Calculated properties

DFT (PBEsol) gives Al6AgNiPt2 (P3m1) a density of states within about 0.2 eV of the Fermi level of 0.199 states/eV per atom, a shear modulus (Hill average) of 75.84 GPa, a Young's modulus (Hill average) of 192.9 GPa, an elastic constant C11 of 233.1 GPa, an elastic constant C12 of 92.25 GPa and an elastic constant C13 of 87.89 GPa.
WC gives LaAgSb2 (P4/nmm) (remark: doubtful) a density of states within about 0.2 eV of the Fermi level of 0.241 states/eV per atom.